Simulation summary

| compound | system | functional | remark | result |
|---|---|---|---|---|
| amorphous oxide of In and Zn in the atomic ratio 2:1 | O atom (bonded to 2 In and 1 Zn; 2.61 Å from the defect) at interstitial H (charge -1; as H on metal; nearest metals Zn at 1.7 Å, In at 2.0 Å, Zn at 2.5 Å, In at 3.1 Å and In at 3.3 Å) | LAK on r2SCAN geometries | such values missed their lab check; a learned potential made the glass; usually not the lowest form at this charge; includes a lasting rearrangement of the glass; the sign means little, as η is near 1 | oxygen-17 quadrupolar coupling C_Q 2.80 MHz |
| amorphous multicomponent oxide with In, Ga and Zn cations in a mole ratio of 1:2:1 | O atom (bonded to 1 In, 2 Ga and 1 Zn at 1.86 to 2.23 Å), sample 5, generated by quenching, no defect introduced | r²SCAN | such values missed their lab check; a learned potential made the glass | oxygen-17 quadrupolar coupling C_Q 4.44 MHz; asymmetry parameter η of the electric field gradient tensor 0.20 |